Simulation summary

HfNiSi4(11-20) slab in R-3m, rhombohedral, film 5.5 angstroms in thickness / optB88-vdW / average DOS within approximately ±0.2 eV of the Fermi level 0.508 states/eV per atom
TiNb2CN2 in P-3m1, (10-10) surface, 8.1 Å film / DFT (LDA) / average DOS within approximately ±0.2 eV of the Fermi level 0.534 states/eV per atom
RhBi, (10-10) film, ca. 7 Å thick / DFT-PBE (remark: doubtful) / average DOS within approximately ±0.2 eV of the Fermi level 0.573 states/eV per atom
Fe in Fm-3m, (001) surface, 13.6 Å film / DFT-PBE (remark: doubtful) / average DOS within approximately ±0.2 eV of the Fermi level 1.125 states/eV per atom / spin polarization near the Fermi level -13.62 % / largest local magnetic moment (spin contribution) 2.585 Bohr magnetons
BeFeNiSi(110) slab in F-43m, cubic, film 9.5 angstroms in thickness / WC (remark: doubtful) / average DOS within approximately ±0.2 eV of the Fermi level 0.591 states/eV per atom
titanium monosulfide (TiS), (11-20) film, ca. 8 Å thick / DFT-r2SCAN / average DOS within approximately ±0.2 eV of the Fermi level 0.666 states/eV per atom
WMo(010) slab in Cmmm, orthorhombic, film 11.1 angstroms in thickness / DFT-PBE / average DOS within approximately ±0.2 eV of the Fermi level 0.735 states/eV per atom
PtNiSi2 in P4mm, tetragonal / RPBE / average DOS within approximately ±0.2 eV of the Fermi level 0.252 states/eV per atom / average Fermi velocity 5.747 10⁵ m/s
hcp Cd in P63/mmc, (10-11) surface, 11.9 Å film / DFT-PBE (remark: doubtful: the cells may differ in a second way, such as a distortion that only some of them made, so their differences needn't come from the stated change) / average DOS within approximately ±0.2 eV of the Fermi level 0.364 states/eV per atom
Ni2In3 in P-3m1, trigonal / DFT (LDA) / average DOS within approximately ±0.2 eV of the Fermi level 0.321 states/eV per atom
RuCuAl2 in Cmme / DFT-PBEsol / average DOS within approximately ±0.2 eV of the Fermi level 0.494 states/eV per atom
ZrTiSi2 in P21/m / rVV10 / average DOS within approximately ±0.2 eV of the Fermi level 0.306 states/eV per atom
TiSe in Pnma, (001) surface, 6.3 Å film / DFT-r2SCAN / average DOS within approximately ±0.2 eV of the Fermi level 0.792 states/eV per atom
VGeSn in Fdd2, (010) surface, 6.7 Å film / DFT-PBEsol (remark: doubtful) / average DOS within approximately ±0.2 eV of the Fermi level 0.937 states/eV per atom / spin polarization near the Fermi level 15.61 % / largest local magnetic moment (spin contribution) 1.615 Bohr magnetons
PtPdSi2 in Pmc21, (010) surface, 6.0 Å film / DFT-r2SCAN / average DOS within approximately ±0.2 eV of the Fermi level 0.497 states/eV per atom
HfRe2 in P63/mmc, (10-10) surface, 9.0 Å film / DFT-r2SCAN / average DOS within approximately ±0.2 eV of the Fermi level 0.841 states/eV per atom